DFT results

Calculations on NH₃* dissociating to NH₂* + H* on Ru(101̄5) at 2.4 Me-amd/nm² (1.69 nm² cell, Me-amd: N,N'-dimethylacetamidinate) with harmonic transition-state theory on r²SCAN+rVV10//rev-vdW-DF2 (remark: the same calculation in rev-vdW-DF2 missed its lab check on clean surfaces' barriers; any barrier to entering the layer is left out) yield a log10 of the reaction probability per collision from the gas (300 °C, if the layer doesn't block it) of -2.8.